r2SCAN run on Hf2PdNi3Al2 (space group #156) finished: volume = 14.8 Å³/atom